LaSe3 (Cmcm)
functional: r2SCAN+rVV10
⟨V_Bader⟩(La): 20.1 Å³
⟨V_Bader⟩(Se): 27.2 Å³

Sr5Al5Ge (P-6m2)
functional: DFT-r2SCAN
⟨V_Bader⟩(Sr): 22.2 Å³
⟨V_Bader⟩(Al): 28.3 Å³
⟨V_Bader⟩(Ge): 55.5 Å³

TlP5 (Pmc21)
functional: DFT-r2SCAN
⟨V_Bader⟩(Tl): 31.5 Å³
⟨V_Bader⟩(P): 22.2 Å³

lanthanum palladium silicide La3Pd4Si4 (Immm, orthorhombic)
functional: DFT-r2SCAN
⟨V_Bader⟩(La): 21.6 Å³
⟨V_Bader⟩(Pd): 21.6 Å³
⟨V_Bader⟩(Si): 18.7 Å³

calcium yttrium iridium oxide CaYIrO6 (P-31c, trigonal)
functional: DFT-r2SCAN
⟨V_Bader⟩(Ca): 12.3 Å³
⟨V_Bader⟩(Y): 12.7 Å³
⟨V_Bader⟩(Ir): 10.1 Å³
⟨V_Bader⟩(O): 14.7 Å³

Rb4SnSiS6 (Cm)
functional: r2SCAN+rVV10
⟨V_Bader⟩(Rb): 29.1 Å³
⟨V_Bader⟩(Sn): 18.9 Å³
⟨V_Bader⟩(Si): 6.1 Å³
⟨V_Bader⟩(S): 37.8 Å³

NaTlFeCl5 (C2/c)
functional: r2SCAN+U+rVV10
⟨V_Bader⟩(Na): 9.4 Å³
⟨V_Bader⟩(Tl): 32.7 Å³
⟨V_Bader⟩(Fe): 11.4 Å³
⟨V_Bader⟩(Cl): 34.8 Å³

cesium manganese molybdenum oxide CsMnMo2O8 (C2/m, monoclinic)
functional: r2SCAN+U
⟨V_Bader⟩(Cs): 37.1 Å³
⟨V_Bader⟩(Mn): 7.8 Å³
⟨V_Bader⟩(Mo): 11.4 Å³
⟨V_Bader⟩(O): 17.9 Å³

Y-Rh-Ir compound Y4RhIr3 (P4/mmm, tetragonal)
functional: DFT-r2SCAN
⟨V_Bader⟩(Y): 13.8 Å³
⟨V_Bader⟩(Rh): 23.9 Å³
⟨V_Bader⟩(Ir): 26.8 Å³

lead zirconium fluoride Pb3ZrF10 (Cmcm, orthorhombic)
functional: DFT-r2SCAN
⟨V_Bader⟩(Pb): 20.3 Å³
⟨V_Bader⟩(Zr): 9.3 Å³
⟨V_Bader⟩(F): 13.2 Å³

rubidium chromium telluride RbCr5Te8 (C2/m, monoclinic)
functional: r2SCAN+rVV10
⟨V_Bader⟩(Rb): 29.8 Å³
⟨V_Bader⟩(Cr): 12.3 Å³
⟨V_Bader⟩(Te): 36.1 Å³

titanium nickel boride Ti2Ni21B6 (Fm-3m, cubic)
functional: DFT-r2SCAN
⟨V_Bader⟩(Ti): 9.3 Å³
⟨V_Bader⟩(Ni): 10.4 Å³
⟨V_Bader⟩(B): 7.1 Å³